formula	space group	case	theory	p-type PF_max (600 K, τ = 10 fs) [μW/(cm K²)]	peak thermoelectric power factor (PF) for holes along the most favourable axis at 600 K with a constant relaxation time of 10 fs [μW/(cm K²)]	p-type power factor anisotropy at 600 K (best-axis peak over worst-axis value at the same doping)
tetragonal ZnGaAlGeN4	I-4, No. 82	temperature: 600, bands: hse06, doping: 21	Boltzmann transport at a constant relaxation time (r²SCAN's bands fitted to HSE06's, with spin-orbit coupling)	82.2	88.4	1.3